Simulation summary

Na3LiCd4Al4P8 (space group P1) was studied in r2SCAN, where its crystallographic density Dx equals 3.50 g cm⁻³, its formation energy with respect to competing phases equals 26 meV per atom and its cohesive energy Ec equals 3.09 eV/atom.
Bi3Te (space group Pmm2) was studied in r2SCAN+rVV10, where its crystallographic density Dx equals 9.29 g cm⁻³, its formation energy with respect to competing phases equals 93 meV per atom, its cohesive energy Ec equals 2.56 eV/atom and its density of states at the Fermi energy equals 0.73 per eV per atom.
Within r2SCAN, CaCo7Si3 (space group I4/mmm) is found to have a crystallographic density Dx of 6.41 g cm⁻³, a formation energy with respect to competing phases of 15 meV per atom, a cohesive energy Ec of 4.79 eV/atom and a density of states at the Fermi energy of 0.62 per eV per atom.
NiPdIn2 (space group Fm-3m) was studied in r2SCAN, where its crystallographic density Dx equals 10.01 g cm⁻³, its formation energy with respect to competing phases equals 93 meV per atom, its cohesive energy Ec equals 3.70 eV/atom and its density of states at the Fermi energy equals 0.37 per eV per atom.
CeTi14Sn4TcO40 (space group P1) was studied in r2SCAN, where its crystallographic density Dx equals 5.07 g cm⁻³, its formation energy with respect to competing phases equals 49 meV per atom and its cohesive energy Ec equals 6.30 eV/atom.
Within r2SCAN, La5Ni2Si3 (space group P63/m) is found to have a crystallographic density Dx of 5.99 g cm⁻³, a formation energy with respect to competing phases of 10 meV per atom, a cohesive energy Ec of 4.95 eV/atom and a density of states at the Fermi energy of 0.73 per eV per atom.
Within r2SCAN, CaCeNb2O8 (space group C2) is found to have a crystallographic density Dx of 5.44 g cm⁻³ and a cohesive energy Ec of 6.73 eV/atom.
Within r2SCAN, Mn4Pt12B (space group Im-3m) is found to have a crystallographic density Dx of 17.05 g cm⁻³, a formation energy with respect to competing phases of 6 meV per atom, a cohesive energy Ec of 5.65 eV/atom and a density of states at the Fermi energy of 0.64 per eV per atom.
KNa2Cu2AgP2 (space group C2/m) was studied in r2SCAN, where its crystallographic density Dx equals 3.85 g cm⁻³, its formation energy with respect to competing phases equals -2 meV per atom and its cohesive energy Ec equals 2.97 eV/atom.
Within r2SCAN, Hf2ZnGe3Se (space group P4/nmm) is found to have a crystallographic density Dx of 9.62 g cm⁻³, a formation energy with respect to competing phases of 7 meV per atom, a cohesive energy Ec of 4.70 eV/atom and a density of states at the Fermi energy of 0.16 per eV per atom.
CaUZr22O24N16 (space group Pm) was studied in r2SCANh, where its crystallographic density Dx equals 5.21 g cm⁻³.
Within r2SCAN, Y3NiSb3 (space group P-3m1) is found to have a crystallographic density Dx of 6.27 g cm⁻³, a formation energy with respect to competing phases of 60 meV per atom, a cohesive energy Ec of 4.69 eV/atom and a density of states at the Fermi energy of 0.18 per eV per atom.
PtSn2Se2 (space group P21/c) (no spin) was studied in r2SCAN+rVV10, where its crystallographic density Dx equals 8.10 g cm⁻³ and its cohesive energy Ec equals 4.22 eV/atom.
Within r2SCAN+rVV10, CaMgMo6S8 (space group P-1) is found to have a crystallographic density Dx of 5.03 g cm⁻³, a formation energy with respect to competing phases of 5 meV per atom and a cohesive energy Ec of 5.13 eV/atom.
Within r2SCAN, Se4S (space group C2) is found to have a crystallographic density Dx of 4.00 g cm⁻³, a formation energy with respect to competing phases of 13 meV per atom and a cohesive energy Ec of 2.60 eV/atom.
K2CuBi (space group Cmcm) was studied in r2SCAN, where its crystallographic density Dx equals 4.27 g cm⁻³, its formation energy with respect to competing phases equals 71 meV per atom and its cohesive energy Ec equals 2.28 eV/atom.